Calculated properties

| Compound | Symmetry | Method | Volume [Å^3/atom] |
|---|---|---|---|
| Cs$_7$Mn$_2$F$_{11}$ | I4/mmm | r2SCAN+U | 22.0 |
| Sc$_3$Ni$_2$Al$_4$ | P-6 | r2SCAN | 16.6 |
| Ti$_5$In$_3$Ga | P6$_3$/mcm | PBE | 18.6 |
| SrPt$_2$Ge | Cmcm | PBE | 21.5 |